Simulation summary

orthorhombic Cd3 Pb1 S1 Se3 (#25) was studied in HSE06, where its calculated energy gap equals 1.57 eV. trigonal ordered HfSe₁.₅Te₀.₅ (#156) (ε_[11̄00] = -1.5%, uniaxial) was studied in rVV10, where its mean atomic volume equals 26.9 Å³/atom. Within PBEsol, orthorhombic O8 Si2 Ti1 W1 (#44) (remark: doubtful) is found to have a mean atomic volume of 9.3 Å³/atom. trigonal Hf2 Se1 Te5 Zr1 (#156) (under an applied pressure of 4 GPa) was studied in SCAN+rVV10, where its calculated energy gap equals 0.00 eV.